Sc2Ni [P-62m] by r2SCAN meta-GGA → imaginary dielectric function ε<sub>2</sub> (interband only) at 3 eV 19, imaginary dielectric function ε<sub>2</sub> (interband only) at 5 eV 5.8
Hf3AlB8 [P6/mmm] by r2SCAN meta-GGA → imaginary dielectric function ε<sub>2</sub> (interband only) at 0.5 eV 29, imaginary dielectric function ε<sub>2</sub> (interband only) at 0.75 eV 34, imaginary dielectric function ε<sub>2</sub> (interband only) at 1 eV 33, imaginary dielectric function ε<sub>2</sub> (interband only) at 1.25 eV 27, imaginary dielectric function ε<sub>2</sub> (interband only) at 1.5 eV 24, imaginary dielectric function ε<sub>2</sub> (interband only) at 2 eV 19